Crystal & Case & Method & Remark & Result \\
\hline
the gas-phase reaction Ru(thd)2(CO)2 + NH3 → Ru(NH2)(thd)(CO)2 + Hthd & thd: 2,2,6,6-tetramethyl-3,5-heptanedionato & ωB97M(2)//PBE0-D3(BJ) & not checked against measurements; the saddle lies below the separated products; the barrier from the reactants' complex may be much higher & one-step activation enthalpy at 298 K relative to the separated reactants 140.5 kJ/mol \\
gas-phase reaction SiCl3(CH2CH2CH3) + Si(O)(OSiH3)3 → SiCl3(CH2CH2CH2) + Si(OH)(OSiH3)3 & second reactant: a molecular model of a non-bridging oxygen, which is an Si-O radical; surface modeled: silica & PW6B95-D3(BJ)//ωB97X-D3(BJ) & not checked against measurements & ΔH‡ (298 K, doublet path, vs. separated reactants) -34.0 kJ/mol \\
gas-phase ligand-exchange reaction ZrF$_{4}$ + Si$_{2}$H$_{6}$ → ZrHF$_{3}$ + SiH$_{3}$SiH$_{2}$F & - & PW6B95-D3(BJ)//ωB97X-D3(BJ) & not checked against measurements; the saddle lies below the separated products & Δ‡H at 298 K (singlet PES, referenced to separated reactants) 84.8 kJ/mol \\
the gas-phase reaction Ni(dmap)2 + H2 → NiH(dmap) + Hdmap & dmap: 1-dimethylamino-2-propoxo & ωB97M-V//PBE0-D3(BJ) & not checked against measurements; the saddle lies below the separated products; unsure, as CCSD(T) disagrees; a ground state's spin is unsure; spin-contaminated; the products need a change of spin; oxidative addition wasn't searched & one-step activation enthalpy at 298 K relative to the separated reactants 127.8 kJ/mol; single-step Gibbs energy of the transition state relative to separated reactants at 298 K and 1 bar 160 kJ/mol; single-step Gibbs energy of the transition state relative to separated reactants at 500 K and 1 bar 184 kJ/mol; single-step Gibbs energy of the transition state relative to separated reactants at 700 K and 1 bar 208 kJ/mol \\
the gas-phase reaction Cr(acac)3 + H2O → Cr(OH)(acac)2 + Hacac & acac: acetylacetonato & ωB97M(2)//PBE0-D3(BJ) & not checked against measurements; the saddle lies below the separated products; the barrier from the reactants' complex may be much higher & one-step activation enthalpy at 298 K relative to the separated reactants 95.5 kJ/mol \\
gas-phase reaction RuO4 + HOSiH2OSiH2OH → RuO3(OSiH2OSiH2OH)(OH) & second reactant: a molecular model of a pair of neighbouring silanols; surface modeled: silica & PW6B95-D3(BJ)//ωB97X-D3(BJ) & not checked against measurements; a proton relay through the neighboring OH wasn't searched, and can be far lower & Δ‡H at 298 K (singlet PES, referenced to separated reactants) 104.8 kJ/mol \\
gas-phase reaction Zn(OEt)2 + H2O → Zn(OH)(OEt) + EtOH & - & ωB97M(2)//PBE0-D3(BJ) & not checked against measurements; the saddle lies below the separated products; the reactants first form a complex; the barrier from the reactants' complex may be much higher & one-step activation enthalpy at 298 K relative to the separated reactants -20.8 kJ/mol \\
the gas-phase reaction TiCp2Cl2 + NH3 → TiCpCl2(NH2) + CpH & - & CCSD(T)//PBE0-D3(BJ) & not checked against measurements; the barrier from the reactants' complex may be much higher & one-step activation enthalpy at 298 K relative to the separated reactants 138.5 kJ/mol \\
gas-phase reaction Al(CH3)Cl2 → AlCl + CH3Cl & - & rev-vdW-DF2//PBE0-D3(BJ) & the same calculation in ωB97M-V missed its lab check on main-group barriers & activation enthalpy of an individual reaction step at 298 K 376.0 kJ/mol \\
gas-phase oxidative addition RhCp + H2O → RhHCp(OH) & - & ωB97M-V//ωB97X-D3(BJ) & this method missed its lab check on activation energies & ΔH‡ (298 K, triplet path, vs. separated reactants) 56.3 kJ/mol \\
the gas-phase reaction CH3CH2SH + Si(OCH3)(OSiH3)3 → CH3OH + Si(OSiH3)3(SCH2CH3) & second reactant: a molecular model of a methoxy group; surface modeled: silica & r2SCAN-D4//ωB97X-D3(BJ) & not checked against measurements & Δ‡H at 298 K (singlet PES, referenced to separated reactants) 106.7 kJ/mol \\
gas-phase protolysis Cu(hfac)(vtms) + HCl → Cu(vtms)Cl + Hhfac & Hhfac: hexafluoroacetylacetone (enol), hfac: hexafluoroacetylacetonate, vtms: vinyltrimethylsilane, SiC5H12 & r2SCAN-D4//ωB97X-D3(BJ) & the same calculation in ωB97M-V missed its lab check on activation energies; the saddle lies below the separated products & Δ‡H at 298 K (singlet PES, referenced to separated reactants) -1.9 kJ/mol \\
gas-phase oxidative addition Pt(acac)2 + Si2H6 → Pt(SiH3)2(acac)2 & acac: acetylacetonate & r2SCAN-D4//ωB97X-D3(BJ) & the same calculation in ωB97M-V missed its lab check on activation energies & Δ‡H at 298 K (singlet PES, referenced to separated reactants) 91.2 kJ/mol \\
the gas-phase addition MoO2I2 + H2 → MoH(O)(OH)I2 & - & CCSD(T)//ωB97X-D3(BJ) & not checked against measurements; its basis overbinds saddles with such heavy atoms, so the barrier is probably too low & Δ‡H at 298 K (singlet PES, referenced to separated reactants) 176.6 kJ/mol \\
gas-phase reaction SiEt(OMe)3 → SiH(OMe)3 + C2H4 & - & ωB97M-V//PBE0-D3(BJ) & not checked against measurements & single-step barrier height in enthalpy at 298 K 345.9 kJ/mol; ΔG^‡ for one step at 298 K, 1 bar 354 kJ/mol; ΔG^‡ for one step at 500 K, 1 bar 357 kJ/mol; ΔG^‡ for one step at 700 K, 1 bar 360 kJ/mol \\
gas-phase reaction ReO3Et → ReO3H + C2H4 & - & ωB97M-V//PBE0-D3(BJ) & not checked against measurements & single-step barrier height in enthalpy at 298 K 263.6 kJ/mol; ΔG^‡ for one step at 298 K, 1 bar 268 kJ/mol; ΔG^‡ for one step at 500 K, 1 bar 271 kJ/mol; ΔG^‡ for one step at 700 K, 1 bar 275 kJ/mol \\
the gas-phase ligand exchange Si(CH3)4 + AlCl3 → SiCl(CH3)3 + Al(CH3)Cl2 & - & r2SCAN-D4//ωB97X-D3(BJ) & not checked against measurements & Δ‡H at 298 K (singlet PES, referenced to separated reactants) 100.8 kJ/mol \\
the gas-phase reaction SiF3(NMe2) → SiHF3 + MeN=CH2 & - & ωB97M(2)//PBE0-D3(BJ) & not checked against measurements & single-step barrier height in enthalpy at 298 K 332.0 kJ/mol \\
the gas-phase reaction GaH2(NCO) → GaH + HNCO & - & PBE0-D3(BJ) & not checked against measurements & single-step barrier height in enthalpy at 298 K 233.3 kJ/mol; ΔS^‡ for one step at 298 K, 1 bar 8 J/(mol K) \\
gas-phase reaction V(NtBu)(OiPr)3 → V(NtBu)(OH)(OiPr)2 + propene & - & ωB97M-V//PBE0-D3(BJ) & not checked against measurements & single-step barrier height in enthalpy at 298 K 255.3 kJ/mol; ΔG^‡ for one step at 298 K, 1 bar 250 kJ/mol; ΔG^‡ for one step at 500 K, 1 bar 247 kJ/mol; ΔG^‡ for one step at 700 K, 1 bar 243 kJ/mol \\
homogeneous gas-phase protolytic reaction between AlCl3 and HCOOH producing Al(HCOO)Cl2 and HCl & - & ωB97M-V//ωB97X-D3(BJ) & this method missed its lab check on activation energies & Δ‡H at 298 K (singlet PES, referenced to separated reactants) -32.0 kJ/mol \\
gas-phase reaction Ti(NMe2)3(OEt) → Ti(NMe2)3(OH) + C2H4 & - & PBE0-D3(BJ) & not checked against measurements & single-step barrier height in enthalpy at 298 K 267.8 kJ/mol; ΔS^‡ for one step at 298 K, 1 bar -2 J/(mol K) \\
gas-phase reaction Se(NiPr2)2 → SeH(NiPr2) + iPrN=CMe2 & - & ωB97M(2)//PBE0-D3(BJ) & not checked against measurements & single-step barrier height in enthalpy at 298 K 167.7 kJ/mol \\
gas-phase reaction TaF5 + SiH4 → TaHF4 + SiH3F & - & ωB97M-V//PBE0-D3(BJ) & not checked against measurements & one-step activation enthalpy at 298 K relative to the separated reactants 68.3 kJ/mol; single-step Gibbs energy of the transition state relative to separated reactants at 298 K and 1 bar 108 kJ/mol; single-step Gibbs energy of the transition state relative to separated reactants at 500 K and 1 bar 137 kJ/mol; single-step Gibbs energy of the transition state relative to separated reactants at 700 K and 1 bar 165 kJ/mol \\
gas-phase reaction SiCl3(OiPr) → SiHCl3 + Me2CO & - & ωB97M-V//PBE0-D3(BJ) & not checked against measurements & single-step barrier height in enthalpy at 298 K 287.0 kJ/mol; ΔG^‡ for one step at 298 K, 1 bar 289 kJ/mol; ΔG^‡ for one step at 500 K, 1 bar 290 kJ/mol; ΔG^‡ for one step at 700 K, 1 bar 291 kJ/mol \\
gas-phase ligand-exchange reaction SiH$_{2}$Cl$_{2}$ + Zn(C$_{2}$H$_{5}$)$_{2}$ → SiH$_{2}$ClCH$_{2}$CH$_{3}$ + Zn(C$_{2}$H$_{5}$)Cl & - & PW6B95-D3(BJ)//ωB97X-D3(BJ) & not checked against measurements & Δ‡H at 298 K (singlet PES, referenced to separated reactants) 67.2 kJ/mol \\
gas-phase reaction AsH2(tBu) + HF → AsH(tBu)F + H2 & - & ωB97M-V//PBE0-D3(BJ) & not checked against measurements; the barrier from the reactants' complex may be much higher & one-step activation enthalpy at 298 K relative to the separated reactants 198.1 kJ/mol; single-step Gibbs energy of the transition state relative to separated reactants at 298 K and 1 bar 238 kJ/mol; single-step Gibbs energy of the transition state relative to separated reactants at 500 K and 1 bar 266 kJ/mol; single-step Gibbs energy of the transition state relative to separated reactants at 700 K and 1 bar 294 kJ/mol \\
gas-phase reaction Rh(allyl)3 + NH3 → Rh(allyl)2(NH2) + propene & - & CCSD(T)//PBE0-D3(BJ) & not checked against measurements; the barrier from the reactants' complex may be much higher & one-step activation enthalpy at 298 K relative to the separated reactants 148.8 kJ/mol \\
gas-phase reaction AlH(N(CH3)2)2 → AlH2(N(CH3)2) + CH3NCH2 & - & ωB97M(2)//PBE0-D3(BJ) & the same calculation in ωB97M-V missed its lab check on main-group barriers & activation enthalpy of an individual reaction step at 298 K 183.1 kJ/mol \\
gas-phase reaction InMe2(OiPr) + H2O → InMe(OH)(OiPr) + CH4 & - & CCSD(T)//PBE0-D3(BJ) & not checked against measurements; the barrier from the reactants' complex may be much higher & one-step activation enthalpy at 298 K relative to the separated reactants 63.3 kJ/mol \\
vapor-phase conversion of PtCl2(CO) into PtH(OH)Cl2(CO) via H2O oxidative addition & - & CCSD(T)//ωB97X-D3(BJ) & the same calculation in ωB97M-V missed its lab check on activation energies; its basis overbinds saddles with such heavy atoms, so the barrier is probably too low & Δ‡H at 298 K (singlet PES, referenced to separated reactants) 78.3 kJ/mol \\
gas-phase reaction Al(acac)(CH3)2 → Al(CH3C(O)CHC(CH2)O)(CH3) + CH4 & acac: acetylacetonate & ωB97M(2)//PBE0-D3(BJ) & the same calculation in ωB97M-V missed its lab check on main-group barriers & activation enthalpy of an individual reaction step at 298 K 227.2 kJ/mol \\